| formula | space group | theory | effective mass of electrons [m₀] |
|---|---|---|---|
| RbNaRuO3 | C2/c | r²SCAN | 4.00 |